DFT results

Calculations on Rb3GdI6 [C2] with r²SCAN+rVV10 yield an energy of formation of -1.64 eV/atom.